- InZn₂Sr [R3m]: HSE06 density of states within about 0.4 eV of the Fermi level 0.389 states/eV per atom
- Nb₂PdS₆ [C2/m], S-site P (site 1 of 3), site fraction 1/18: HSE06+D3(BJ) substitution energy 1.88 eV
- KSO₄ [P1̄]: DSH calculated band gap 9.85 eV
- MoNbN₂ [P6̄m2]: WC density of states within about 0.4 eV of the Fermi level 0.434 states/eV per atom
- Fe₃O₄ (iron(II,III) oxide) [Amm2], Fe-site Pt (site 1 of 2), site fraction 1/18: r²SCAN density of states within about 0.4 eV of the Fermi level 0.288 states/eV per atom, spin polarisation near the Fermi level 2.53 %, net spin moment of the cell 4.004 μB, largest spin moment on one atom 3.928 μB
- VLiRb₂S₄ [Fddd], (010) surface plane, 9.8 Å thin film: CHGNet 0.3.0+D3(BJ) (machine-learned potential) surface energy 0.28 J/m²
- NbRbFr₂Te₄ [I4̄2m], (100) surface plane, 13.8 Å thin film: HSE06 shortest distance between two atoms 2.595 Å
- BiPd₈Sr₄Sb₃ [Fmm2]: PET-OMat-S (machine-learned potential) volume 24.4 Å³ per atom
- InPtRhHf, (100) slab, around 8 Å in thickness: HSE06 calculated band gap 0.00 eV
- SnGeSi [P3̄m1], neutral Ge vacancy, 24-atom simulation cell: GGA-PBEsol density of states within about 0.4 eV of the Fermi level 0.291 states/eV per atom
- Zn₆Ir₃Mg₂ [C2/m]: HLE17 density of states within about 0.4 eV of the Fermi level 0.361 states/eV per atom
- InVTi [I4mm]: HSE06 bulk modulus 106 GPa
- Ir₂Hf₂Ca [I4/mmm], Hf-site Sc, site fraction 1/10: r2SCAN+SOC density of states within about 0.4 eV of the Fermi level 0.551 states/eV per atom
- Sn₂SrTe₃ [Pmc2₁], neutral Te-on-Sn antisite (6-fold site), 24-atom supercell, elemental reference states: HSE06 (remark: doubtful: it includes the strain energy of another functional's geometry) defect formation energy 1.59 eV
- vacancy-ordered double perovskite Cs2TeCl6 [Fm-3m], (111) surface, 12.0 Å film: PET-OMat-S (machine-learned potential) surface energy 0.04 J/m²
- AlPd₅Hf [P4/mmm], neutral Hf-on-Al antisite, 56-atom simulation cell: r²SCAN density of states within about 0.4 eV of the Fermi level 0.179 states/eV per atom
- AlVZnO₄ [Imma], neutral vanadium-on-Zn antisite, 28-atom supercell, elemental reference states: HSE06 (remark: doubtful: it includes the strain energy of another functional's geometry) defect formation energy -1.10 eV
- AgSrBa₂ [Pnma], (010) surface plane, 16.6 Å thin film: HSE06 calculated band gap 0.00 eV
- AgCa₂N [Cmcm], (001) surface plane, 9.8 Å thin film: r2SCAN+D3(BJ) surface energy 0.84 J/m²
- CrTiLiKSe₄ [P2/m]: SevenNet-0 (machine-learned potential) volume 21.6 Å³ per atom
- AlScGe [C2/m]: PET-OMAD-S (machine-learned potential) shear modulus (Hill average) 46.30 GPa, Young's modulus (Hill average) 118.1 GPa, Poisson's ratio (Hill average) 0.276, longitudinal speed of sound in a polycrystal 5.748 km/s, transverse speed of sound in a polycrystal 3.199 km/s, elastic Debye temperature 407.1 K
- TlLaSeTe [R3m], (112̄0) surface plane, 6.7 Å thin film: evGW0@PBEsol calculated band gap 2.88 eV
- ordered Sn₀.₅Ge₀.₅ [Pmma], (001) surface plane, H-terminated 12.3 Å slab: HSE06 electron affinity 4.33 eV
- Sn₄Ni₂Co [C2/m]: MACE-MPA-0 (machine-learned potential) volume 18.1 Å³ per atom